amorphous InGaZnO4 (cooled at 3 K/ps), Ga atom (bonded to 4 O; 2.47 Å from the defect) at an O vacancy holding one H (charge -1; as H on metal; the missing O was bonded to 3 In; nearest metals In at 1.9 Å, In at 1.9 Å, In at 2.0 Å, Zn at 2.9 Å and Ga at 3.5 Å) | DFT (r2SCAN) (remark: not checked against measurements; a learned potential made the glass; metals trap two of the electrons, and in HSE06 such forms are almost never as stable as charge +1; includes a lasting rearrangement of the glass; without the cell's charged background, about 0.2 eV higher per unit of positive charge; with the core hole its sign may differ) | initial-state Ga 1s binding-energy shift (relative to its element's mean in the defect-free film): 0.04 eV | initial-state Ga 1s binding-energy shift (relative to the same atom without the defect): -0.22 eV
O interstitial in amorphous In-Zn-O (In:Zn = 2:1), at a site where it rests at charge 0 as a peroxide ion, with O bonded to Zn at 1.96 Å, In at 2.20 Å, In at 2.56 Å, and O bonded to Zn at 2.03 Å, In at 2.23 Å | hybrid DFT (HSE06) (remark: a learned potential made the glass; not checked against measurements, and a related check on crystals missed; a single hole may be bound too weakly; one site in one model) | transition level below conduction band (0/-1): 0.21 eV | transition level below conduction band (-1/-2): 0.61 eV | transition level above valence band (0/-1): 1.61 eV | transition level above valence band (-1/-2): 1.21 eV